Task: estimate the RPBE ΔSCF on r2SCAN+rVV10 geometries result for a surface W atom (bonded to 10 W, and to Cl of the adsorbate; level with the adsorbate-free surface's top heavy atom; one of 7 alike) beside reacted NbCl5 (split into Cl2Nb (on W) and 3 × Cl (on W)) on clean (110) surface of tungsten (surface coverage 0.88 nm⁻²) (remark: its lab check passed, but had no case like this; other products may be lower).
Answer: W 4f7/2 BE (vs. E_F, one-point calibration to experiment) 31.26 eV and XPS chemical shift of W 4f7/2 from the substrate component -0.13 eV